Computed values

CoPt (space group P4/nmm) | DFT-r2SCAN | magnetic moment per atom 1.1 μB/atom; vs experiment: CoPt (tetragonal, P4/mmm): saturation moment per atom = 1.18 μB (low temperature)
ZrSi5N8 (space group F-43m) | DFT-PBEsol | direction-averaged optical dielectric constant 6.432 | long-wavelength index of refraction (isotropic average) 2.536 | birefringence Δn (ne − no) 0.000
TlIn3H4S4 (space group P1) | SOGGA (remark: doubtful: it includes the strain energy of another functional's geometry) | enthalpy of formation -0.2 eV atom⁻¹
HfZn3Ga3 (space group R-3m) | r²SCAN+SOC | theoretical band gap Eg 0.0 eV
Ta5W (space group P-3m1), at 8 GPa | DFT-r2SCAN | volume change -3.374 %
Cs2HfBr5I (space group I4mm), +1% uniaxial strain along [110] | DFT-r2SCAN | average Poisson strain -0.283 %
Tl3FBr2 (space group Immm) | DFT-PBEsol (remark: without LO-TO splitting) | ω_max(Γ) 149 cm⁻¹
YRuZn (space group P-6m2) | WC | average DOS within approximately ±0.2 eV of the Fermi level 0.400 states/eV per atom | average electron speed at the Fermi level 5.411 10⁵ m/s
InGa3N4 (space group Pmm2), at 4 GPa | GFN1-xTB (tight binding) | volume 13 Å³/atom
CsTlHfF6 (space group P312) | PET-MAD-S 1.6 (machine-learned potential) | K0 16 GPa
BaMgPd2Al2 (space group P-3m1) | DFT-PBEsol (remark: without LO-TO splitting) | ω_max(Γ) 311 cm⁻¹
MgLa2TiO6 (space group C2/m), +2.4% uniaxial strain along [001], other dimensions held | CHGNet 0.3.0+D3(BJ) (machine-learned potential) | ΔE vs. the undeformed cell 5.504 meV atom⁻¹ | uniaxial stress (tension positive) 6.001 GPa
AgF2 (space group P2_1/c), +1% biaxial strain in the (001) plane, other dimensions held | AM05 | average DOS within approximately ±0.2 eV of the Fermi level 0.435 states/eV per atom
TiRu6Rh (space group Fm-3m) | DFT-PBEsol | average DOS within approximately ±0.2 eV of the Fermi level 0.976 states/eV per atom | Hill shear modulus 158.6 GPa | Young's modulus (Voigt–Reuss–Hill average) 405.4 GPa | C11 443.0 GPa | C12 235.8 GPa | C44 210.9 GPa
MgSiPSb (space group I2_12_12_1) | r²SCAN+D4+SOC | effective mass of electrons 0.26 m_e
Ca3SeTe2 (space group Immm) | DFT-HSE06 | enthalpy of formation -1.9 eV atom⁻¹